At the r²SCAN+rVV10 level, tin monoselenide (P2<sub>1</sub>/m) shows an electron effective mass perpendicular to the ab plane of 0.074 m₀, an electron effective mass along [010] of 0.79 m₀ and an effective electron mass in the a direction of 1.3 m₀.
According to r²SCAN, Li4BiRhO6 (C2) has an effective electron mass at 14° to the ab-plane normal of 0.88 m₀, an electron effective mass along [010] of 1.2 m₀ and a m<sub>e</sub>* at 14° from a of 1.5 m₀.
At the r²SCAN+rVV10 level, Cs<sub>2</sub>ZnS<sub>2</sub> (Ibam) shows an electron effective mass along [001] of 0.28 m₀, an effective electron mass in the a direction of 0.30 m₀ and an electron effective mass along [010] of 0.31 m₀.
At the r²SCAN+rVV10 level, K<sub>5</sub>AuO<sub>2</sub>Te (P4/mmm) shows an ab-plane effective electron mass of 0.80 m₀ and an electron effective mass along [001] of 1.6 m₀.
At the r²SCAN+rVV10 level, AgCd<sub>2</sub>InS<sub>4</sub> (Cm) shows an electron effective mass along [010] of 0.14 m₀, a m<sub>e</sub>* (⊥ bc) of 0.15 m₀ and an electron effective mass along [001] of 0.16 m₀.
At the r²SCAN+U+rVV10 level, NiRh2F12 (P-1) shows an electron effective mass at 4° from the b axis of 24 m₀ and a m<sub>e</sub>* at 8° from the (100) plane normal of 45 m₀.
According to r²SCAN, Pb3(AsO4)2 (R-3m) has an ab-plane effective electron mass of 0.59 m₀ and an electron effective mass along [001] of 0.92 m₀.
At the r²SCAN+rVV10 level, Ba<sub>2</sub>MgSnSe<sub>5</sub> (Cmc2<sub>1</sub>) shows an effective electron mass in the a direction of 0.14 m₀, an electron effective mass along [001] of 0.22 m₀ and an electron effective mass along [010] of 0.51 m₀.
According to r²SCAN, NaPu(PO4)2 (C2/m) has an electron effective mass along [010] of 16 m₀.
At the r²SCAN+rVV10 level, Mn(SeO<sub>4</sub>)<sub>2</sub> (C2/m) shows an effective electron mass at 12° to the ab-plane normal of 1.5 m₀, a m<sub>e</sub>* at 12° from a of 4.7 m₀ and an electron effective mass along [010] of 47 m₀.
At the r²SCAN+rVV10 level, Al<sub>2</sub>SeS<sub>2</sub> (C2/m) shows an electron effective mass along [010] of 0.57 m₀, an effective electron mass at 31° to the ab-plane normal of 0.61 m₀ and an effective electron mass at 15° to the [10−1] direction of 0.76 m₀.
At the r²SCAN+rVV10 level, KSrTaS<sub>4</sub> (P2<sub>1</sub>/m) shows an electron effective mass along [010] of 0.68 m₀, an effective electron mass at 14° to the c direction of 1.4 m₀ and a m<sub>e</sub>* at 14° from the (100) plane normal of 4.1 m₀.
According to r²SCAN+rVV10, K3PrBi2Se6 (C2/m) has an effective electron mass in the a direction of 0.42 m₀, an electron effective mass along [010] of 0.43 m₀ and an electron effective mass perpendicular to the ab plane of 5.5 m₀.
At the r²SCAN level, BaGe<sub>2</sub>F<sub>6</sub> (C2/c) shows an effective electron mass at 2° to the ab-plane normal of 1.9 m₀, an electron effective mass along [010] of 4.6 m₀ and a m<sub>e</sub>* at 2° from a of 5.2 m₀.
At the r²SCAN level, niobium oxynitride (C2/m) shows an electron effective mass along [010] of 0.75 m₀, an effective electron mass at 19° to the c direction of 3.8 m₀ and a m<sub>e</sub>* at 19° from the (100) plane normal of 5.7 m₀.
According to r²SCAN+rVV10, C<sub>9</sub>H<sub>14</sub>F<sub>5</sub>PSe (P-1) has an electron effective mass along [01−1] of 3.8 m₀ and an effective electron mass in the a direction of 19 m₀.
At the r²SCAN+U+rVV10 level, TlSrMnCl6 (P-3) shows an ab-plane effective electron mass of 1.9 m₀ and an electron effective mass along [001] of 8.7 m₀.
According to r²SCAN+rVV10, rhombohedral UBi3Rb3S8 (R-3m) has an ab-plane effective electron mass of 6.1 m₀ and an electron effective mass along [001] of 16 m₀.
According to r²SCAN+U, AgMnVO<sub>4</sub> (Pnma) has an electron effective mass along [010] of 1.0 m₀, an effective electron mass in the a direction of 1.2 m₀ and an electron effective mass along [001] of 2.5 m₀.
At the r²SCAN level, Sr<sub>2</sub>NiH<sub>6</sub> (Cmce) shows an electron effective mass along [001] of 0.37 m₀, an electron effective mass along [010] of 0.42 m₀ and an effective electron mass in the a direction of 1.4 m₀.
According to r²SCAN, EuAlH<sub>5</sub> (P2<sub>1</sub>2<sub>1</sub>2<sub>1</sub>) has an effective electron mass in the a direction of 0.43 m₀, an electron effective mass along [010] of 0.58 m₀ and an electron effective mass along [001] of 1.7 m₀.
At the r²SCAN+rVV10 level, monoclinic MnSb<sub>2</sub>S<sub>4</sub> (C2/m) shows an electron effective mass along [010] of 0.22 m₀, an effective electron mass at 23° to the ab-plane normal of 1.2 m₀ and a m<sub>e</sub>* at 23° from a of 1.6 m₀.
At the r²SCAN+rVV10 level, C<sub>5</sub>H<sub>10</sub>N<sub>2</sub>S<sub>5</sub> (P-1) shows a m<sub>e</sub>* at 9° from a of 1.9 m₀, an effective electron mass at 10° to the [011] direction of 3.6 m₀ and an effective electron mass at 19° to the [01−1] direction of 5.9 m₀.
At the r²SCAN+rVV10 level, C<sub>10</sub>H<sub>8</sub>CaCuO<sub>11</sub> (C2/c) shows a m<sub>e</sub>* at 19° from a of 4.2 m₀.